Computed values

HSE06 on r2SCAN geometries run on amorphous InGaZnO4 of low density (4.75 g/cm³), In atom (neighbours O at 2.04, 2.16 and 2.16 Å; nearest metal Zn at 2.96 Å; 1.96 Å from the defect) with the most spin in its sphere at an O vacancy (charge +1; the missing O was bonded to 2 In and 1 Zn; nearest metals In at 2.0 Å, In at 2.5 Å, Zn at 2.7 Å, Ga at 3.3 Å and In at 3.6 Å) (remark: not checked against measurements; a learned potential made the glass; this method's Ga and In couplings were 30 to 70% too small in two measured radicals; the isotropic part lacks core polarization; this form is never the stable one in HSE06) finished: isotropic hyperfine constant A_iso of ¹¹⁵In = 4863 MHz, A_min(¹¹⁵In) (hyperfine principal value of smallest magnitude) = 4760 MHz, intermediate-magnitude principal value of the ¹¹⁵In hyperfine tensor = 4766 MHz, ¹¹⁵In hyperfine coupling tensor principal component (largest in magnitude) = 5064 MHz
ωB97M-V//r2SCAN+rVV10 run on amorphous SiO2 with 4.1 OH per nm², reaction O-[C2H6ClSi]* + Hf(NMe2)4 → O-Hf(NMe2)3* + [C2H6ClSi]NMe2 (Hf(NMe2)4 = tetrakis(dimethylamido)hafnium) at a full inhibitor layer of dichlorodimethylsilane (bound by SiMe2Cl2 + H* → SiC2H6Cl* + HCl; 2.8 per nm²), less one molecule per cell,, 1.45 nm² cell (remark: not checked against measurements; from a constrained structure, not a true saddle; one patch of a glass that a learned potential made; the slab has a lower form; the true top may be higher) finished: saddle-point energy relative to the isolated reactants = -0.26 eV, ΔE‡ (from the adsorbed state) = 0.64 eV